Simulation summary

We ran HSE06 on a (101) slab of orthorhombic lanthanum yttrium oxide (LaY7O12) [I212121] (LaO2-terminated, with Y2O2 beneath, from the bulk band edges) and found that its CBM depth below vacuum is -0.20 eV.
We ran HSE06 on the tetragonal Ba2ZnO2F2(001) surface [I4/mmm] (F-terminated, with Ba beneath, from the bulk band edges) and found that its ionization energy is 2.94 eV.
We ran r²SCAN+rVV10 with HSE06 band edges on vanadium incorporated on the Mg sublattice in orthorhombic Mg4Te3S [Pmn21] (site 2a at 0 0.83 0.45) and found that its zero-phonon transition energy for electron capture by the q = +1 defect is 1.94 eV, its Franck-Condon shift d_FC for capture of an electron by a center of charge +1 is 0.39 eV, its mean phonon energy E_ph for capture of an electron by the +1 charge state is 28 meV, its Huang–Rhys factor (lower bound) for electron capture in the +1 charge state is 13.6, its configuration-coordinate crossing-point barrier for electron capture by the +1 charge state is 1.56 eV and its photoluminescence peak energy for radiative recombination of a conduction-band electron with the defect in charge state +1 is 1.55 eV.
When Al incorporated on the Sn sublattice (Al_Sn) in inverse spinel Zn2SnO4 [Imma] is calculated with r²SCAN with HSE06 band edges (remark: further charges may be stable), the unpaired electron number in the q = 0 state is 1 and the unpaired electron number in the q = -1 state is 0.00.
We ran r²SCAN+rVV10 on the orthorhombic AgNbO(SeO3)2(310) surface [Cmcm] (terminated by OSe (out of O2Se), with 2 O, a half-occupied layer of Ag, Se, 2 O, O (out of O2Se) and Nb2O2 beneath) and found that its isotropic part of the surface stress tensor (positive for tension) is -0.3 N/m.
We ran DD-RSH-CAM on a S monovacancy (V_S) in monoclinic CuGaTeS [Cc] and found that its charge-state transition level (0/2+) referenced to the VBM is 0.27 eV, its charge-state transition level (0/2+) under the CBM is 1.72 eV, its charge-state transition level (-/0) referenced to the VBM is 1.25 eV, its charge-state transition level (-/0) under the CBM is 0.74 eV, its charge-state transition level (2-/-) referenced to the VBM is 1.31 eV and its charge-state transition level (2-/-) under the CBM is 0.68 eV.
When Cl incorporated on the S sublattice (Cl_S) in stibnite (Sb2S3) (site 4c at 0.38 0.25 0.56) is calculated with r²SCAN+rVV10 with HSE06 band edges, the charge-state transition level (-/+) referenced to the VBM is 1.41 eV and the charge-state transition level (-/+) under the CBM is 0.41 eV.
When interstitial Mo diffusion in diamond-cubic Si (q=0) is calculated with RPA+ on r²SCAN's orbitals (remark: At the highest saddle the closed shell isn't the lowest electronic state; If the spin changes on the way, to 2 unpaired electrons, the barrier in r2SCAN could be as low as 2.26 eV; If the spin changes on the way, to 2 unpaired electrons, the barrier in HSE06 could be as low as 2.20 eV; If the spin changes on the way, to 4 unpaired electrons, the barrier in r2SCAN in the smaller cell could be as low as 2.32 eV; r2SCAN's gap at that k-point is only 0.20 eV in one structure, and the RPA is unsure at small gaps), the 3D migration barrier is 2.55 eV.
We ran r²SCAN+rVV10 with HSE06 band edges on F on S's site in Sc2TeS2 [Immm] (in the growth that favours it most) (remark: further charges may be stable) and found that its energy of formation for net charge +1 with the electron chemical potential at the VBM is 0.14 eV and its energy of formation for net charge 0 with the electron chemical potential at the VBM is 1.64 eV.
When antisite O on the As sublattice (O_As) in tetragonal Sr4As2O [I4/mmm] is calculated with HSE06, the charge-state transition level (0/+) referenced to the VBM is 1.39 eV, the charge-state transition level (0/+) under the CBM is 0.44 eV, the charge-state transition level (-/0) referenced to the VBM is 1.82 eV and the charge-state transition level (-/0) under the CBM is 0.01 eV.
We ran r²SCAN+rVV10 with HSE06 band edges on Mn incorporated on the Si sublattice (Mn_Si) in monoclinic SiS2 [P21/c] and found that its photoluminescence linewidth at room temperature for recombination of a conduction-band electron with the defect in charge state 0 is 0.43 eV.
When a Sc monovacancy (V_Sc) in 3R-AgScO2 is calculated with r²SCAN with HSE06 band edges (remark: further charges may be stable), the zero-phonon transition energy for electron capture by the q = -2 defect is 2.56 eV, the Franck-Condon shift d_FC for capture of an electron by a center of charge -2 is 0.54 eV, the mean phonon energy E_ph for capture of an electron by the -2 charge state is 53 meV, the Huang–Rhys factor (lower bound) for electron capture in the -2 charge state is 10.1, the configuration-coordinate crossing-point barrier for electron capture by the -2 charge state is 1.89 eV and the photoluminescence peak energy for radiative recombination of a conduction-band electron with the defect in charge state -2 is 2.02 eV.
When the (001) surface of LuTiSi [P4/nmm] (ending in Lu over Si) is calculated with r2SCAN, the vertical relaxation of surface lutetium (negative towards the centre of the slab) is -0.10 Å.
When trigonal La2GeBr2 [P-3m1] is calculated with r²SCAN+rVV10, the E_exfol is 12.5 meV/Å², the E_exfol/atom is 42 meV atom⁻¹, the single-layer ionization energy (IE) is 4.91 eV and the monolayer electron affinity is 4.25 eV.
When a neutral As monovacancy (V_As) in anorpiment (As2S3) (site 2i at 0.39 0.36 0.67, As-rich) is calculated with r²SCAN+rVV10, the unrelaxed defect formation energy is 3.93 eV and the change in total magnetic moment is 1 μ_B.
When C incorporated on the O sublattice (C_O) in B-Ta2O5 (site 8f at 0.11 0.45 0.97) is calculated with DD-RSH-CAM, the charge-state transition level (2+/4+) referenced to the VBM is 3.90 eV and the charge-state transition level (2+/4+) under the CBM is 1.80 eV.